First-principles data

Crystal  Symmetry  System  Theory  Distance from the Ag atom to its nearest neighbour, Se (charge +1) [Å]  Distance from the Ag atom to its nearest neighbour, Se (charge 0) [Å]
2H-WSe2  P63/mmc  interstitial Ag  HSE  2.64  2.64